According to TASK on r²SCAN geometries, SnO2 (P42/mnm) doped on the Sn site at an atomic ratio Ce/(Ce+Sn) of 4.17% (1.1×10²¹ cm⁻³) (periodic dopants in charge state q = 0, undoped lattice parameters from r2SCAN, w/o SOC) (remark: not checked against measurements) has a mean energy of the Ce f level in the conduction band (above the valence band edge) of 3.08 eV, a bottom of the Ce f level in the conduction band (above the valence band edge) of 2.67 eV, a top of the Ce f level in the conduction band (above the valence band edge) of 3.7 eV, a filling of the Ce f level in the conduction band of 0.0 % and a share on Ce of the Ce f level in the conduction band of 94 %.